Simulation summary

Formula	Symmetry	System	Functional	Result
SnMoS$_4$	Cm, No. 8	-	rVV10	calculated band gap E$_g$ 0.0 eV
(110)-oriented half-Heusler ScNiBi surface	F$\bar{4}$3m, No. 216	10.9-Å-thick slab	DFT (LDA)	WF 4.1 eV
Ta$_2$N (ditantalum nitride)	P$\bar{3}$1m, No. 162	(11$\bar{2}$0)-oriented surface, 10.5-Å-thick slab	DFT-r2SCAN	surface energy per unit area 3.4 J m-2
Ga$_5$NPAs$_3$	Imm2, No. 44	-	DFT-HSE06	volume per atom 20 A^3/atom